Simulation summary

[r2SCAN] triclinic RhPd3Bi2O8 (P-1): shear modulus μ = 58.8 GPa, Young's modulus = 151 GPa, ν = 0.28, D_calc = 9.06 g/cm3, B = 106 GPa, universal elastic anisotropy index = 0.53
[r2SCAN] monoclinic NiYLa (P2_1/m): shear modulus μ = 18.9 GPa, Young's modulus = 48.7 GPa, ν = 0.29, D_calc = 5.89 g/cm3, B = 36.3 GPa, universal elastic anisotropy index = 1.8
[r2SCAN] Ba2SrSn2O7 (I4/mmm): shear modulus μ = 69.3 GPa, Young's modulus = 176 GPa, ν = 0.27, D_calc = 6.52 g/cm3, B = 127 GPa, universal elastic anisotropy index = 0.18
[r2SCAN] Ba2GdCu3O7 (Pmmm): shear modulus μ = 64.9 GPa, Young's modulus = 166 GPa, ν = 0.28, D_calc = 7.02 g/cm3, B = 122 GPa, universal elastic anisotropy index = 0.41; vs experiment: bulk modulus = 155 GPa (powder, oxygen-deficient O7-δ, high-pressure X-ray diffraction)
[r2SCAN] AgNb3S6 (P63/mcm): shear modulus μ = 27.7 GPa, Young's modulus = 72.5 GPa, ν = 0.31, D_calc = 4.83 g/cm3, B = 52.6 GPa, universal elastic anisotropy index = 4.8
[r2SCAN] SrIrAl6 (P4/mmm): shear modulus μ = 48.5 GPa, Young's modulus = 122 GPa, ν = 0.26, D_calc = 4.62 g/cm3, B = 83.7 GPa, universal elastic anisotropy index = 0.04
[r2SCAN] tetragonal RhRu3Sc4 (I4/mmm): shear modulus μ = 61.9 GPa, Young's modulus = 163 GPa, ν = 0.32, D_calc = 7.45 g/cm3, B = 152 GPa, universal elastic anisotropy index = 0.52
[r2SCAN] monoclinic Lu2Ge2O7 (C2/m): shear modulus μ = 55.7 GPa, Young's modulus = 148 GPa, ν = 0.33, D_calc = 6.76 g/cm3, B = 139 GPa, universal elastic anisotropy index = 0.96
[r2SCAN] orthorhombic AlSrON (Pca2_1): shear modulus μ = 54.8 GPa, Young's modulus = 142 GPa, ν = 0.29, D_calc = 4.22 g/cm3, B = 114 GPa, universal elastic anisotropy index = 0.39
[r2SCAN] VNiPt (Imm2): shear modulus μ = 104 GPa, Young's modulus = 276 GPa, ν = 0.32, D_calc = 13.2 g/cm3, B = 254 GPa, universal elastic anisotropy index = 1.3
[r2SCAN] RuP2O7 (P-1): shear modulus μ = 41.4 GPa, Young's modulus = 104 GPa, ν = 0.25, D_calc = 3.63 g/cm3, B = 55.5 GPa, universal elastic anisotropy index = 3.4
[r2SCAN+rVV10] monoclinic PdNi2Se6 (C2/m): shear modulus μ = 27.4 GPa, Young's modulus = 71.6 GPa, ν = 0.31, D_calc = 6.89 g/cm3, B = 50.9 GPa, universal elastic anisotropy index = 3.6
[r2SCAN] hexagonal Ga3CoNd8 (P6_3mc): shear modulus μ = 17.2 GPa, Young's modulus = 46.0 GPa, ν = 0.33, D_calc = 7.10 g/cm3, B = 44.4 GPa, universal elastic anisotropy index = 1.7
[r2SCAN] orthorhombic AgY2 (Cmcm): shear modulus μ = 29.9 GPa, Young's modulus = 76.2 GPa, ν = 0.27, D_calc = 5.90 g/cm3, B = 56.1 GPa, universal elastic anisotropy index = 0.12
[r2SCAN] W5Mo4 (I4/mmm): shear modulus μ = 146 GPa, Young's modulus = 377 GPa, ν = 0.29, D_calc = 15.2 g/cm3, B = 299 GPa, universal elastic anisotropy index = 0.09
[r2SCAN] tetragonal InAgBa6 (I4/mmm): shear modulus μ = 8.4 GPa, Young's modulus = 20.8 GPa, ν = 0.24, D_calc = 4.19 g/cm3, B = 13.2 GPa, universal elastic anisotropy index = 0.02
[r2SCAN] Mg3Si6P8 (P4332): shear modulus μ = 34.2 GPa, Young's modulus = 85.3 GPa, ν = 0.25, D_calc = 2.26 g/cm3, B = 56.4 GPa, universal elastic anisotropy index = 0.27
[r2SCAN] monoclinic NdKP4O12 (C2/c): shear modulus μ = 27.3 GPa, Young's modulus = 63.5 GPa, ν = 0.16, D_calc = 3.37 g/cm3, B = 30.2 GPa, universal elastic anisotropy index = 0.57; vs experiment: NdKP4O12 (monoclinic, P21): density = 3.38 g/cm³ (from lattice constants)
[r2SCAN] tetragonal Pd4La2Ge3As (P-4m2): shear modulus μ = 31.2 GPa, Young's modulus = 85.9 GPa, ν = 0.38, D_calc = 8.44 g/cm3, B = 114 GPa, universal elastic anisotropy index = 0.26
[r2SCAN] orthorhombic Ga2Zn3Ca3 (Cmcm): shear modulus μ = 29.4 GPa, Young's modulus = 73.2 GPa, ν = 0.24, D_calc = 4.28 g/cm3, B = 47.6 GPa, universal elastic anisotropy index = 0.17
[r2SCAN] orthorhombic RhSr2BaO5 (Immm): shear modulus μ = 61.0 GPa, Young's modulus = 156 GPa, ν = 0.28, D_calc = 6.06 g/cm3, B = 118 GPa, universal elastic anisotropy index = 0.76
[r2SCAN+U] orthorhombic Fe2DyBaO5 (Pmma): shear modulus μ = 63.3 GPa, Young's modulus = 165 GPa, ν = 0.31, D_calc = 6.97 g/cm3, B = 138 GPa, universal elastic anisotropy index = 0.99
[r2SCAN] tetragonal InNi7P2 (I4/mmm): shear modulus μ = 73.3 GPa, Young's modulus = 195 GPa, ν = 0.33, D_calc = 8.12 g/cm3, B = 190 GPa, universal elastic anisotropy index = 0.05
[r2SCAN+rVV10] hexagonal ordered Ga0.75Al0.25Se (P6_3mc): shear modulus μ = 19.4 GPa, Young's modulus = 48.5 GPa, ν = 0.25, D_calc = 4.65 g/cm3, B = 26.4 GPa, universal elastic anisotropy index = 3.4
[r2SCAN] orthorhombic EuB5O7F3 (Cmc2_1): shear modulus μ = 34.4 GPa, Young's modulus = 79.2 GPa, ν = 0.15, D_calc = 3.55 g/cm3, B = 33.3 GPa, universal elastic anisotropy index = 5.2
[r2SCAN] Yb-124 (Cu4YbBa2O8): shear modulus μ = 49.7 GPa, Young's modulus = 131 GPa, ν = 0.31, D_calc = 6.90 g/cm3, B = 109 GPa, universal elastic anisotropy index = 2.1
[r2SCAN] tetragonal ZnPd2Zr2 (P4/mbm): shear modulus μ = 39.5 GPa, Young's modulus = 108 GPa, ν = 0.37, D_calc = 8.31 g/cm3, B = 138 GPa, universal elastic anisotropy index = 0.41
[r2SCAN] Ta2WFe (P4/mmm): shear modulus μ = 78.7 GPa, Young's modulus = 211 GPa, ν = 0.34, D_calc = 15.9 g/cm3, B = 223 GPa, universal elastic anisotropy index = 0.25
[r2SCAN] Fe6Al2C (P4/mmm): shear modulus μ = 77.4 GPa, Young's modulus = 200 GPa, ν = 0.29, D_calc = 6.41 g/cm3, B = 158 GPa, universal elastic anisotropy index = 1.2
[r2SCAN+rVV10] monoclinic Y4CI5 (C2/m): shear modulus μ = 23.1 GPa, Young's modulus = 55.9 GPa, ν = 0.21, D_calc = 5.48 g/cm3, B = 30.4 GPa, universal elastic anisotropy index = 0.36
[r2SCAN] triclinic V2Bi4O11 (P-1): shear modulus μ = 38.9 GPa, Young's modulus = 94.0 GPa, ν = 0.21, D_calc = 7.41 g/cm3, B = 51.2 GPa, universal elastic anisotropy index = 0.54
[r2SCAN] Rh3Ge (I4/mcm): shear modulus μ = 79.3 GPa, Young's modulus = 214 GPa, ν = 0.35, D_calc = 11.4 g/cm3, B = 238 GPa, universal elastic anisotropy index = 0.21